crystal & space group & system & theory & remark & result \\
\hline
ordered HfS$_{0.5}$Se$_{1.5}$ & P3m1, no. 156 & ε$_{biax}$ = +2% in the (0001) plane, all other strains zero & r²SCAN+rVV10 & - & energy relative to the unstrained cell 9.117 meV/atom; mean in-plane stress, positive in tension 2.967 GPa \\
GeHf$_{3}$O$_{8}$ & C2, no. 5 & - & GGA-PBEsol & doubtful & energy of formation -2.81 eV/atom \\
KBiHf$_{2}$O$_{6}$ & Amm2, no. 38 & ε$_{biax}$ = +4.5% in the (001) plane, all other strains zero & PET-OMAD-S (machine-learned potential) & - & energy relative to the unstrained cell 58.97 meV/atom; mean in-plane stress, positive in tension 13.65 GPa \\
TaNb$_{2}$P$_{3}$ & Cc, no. 9 & - & PET-OMAD-S (machine-learned potential) & - & energy of formation -1.08 eV/atom \\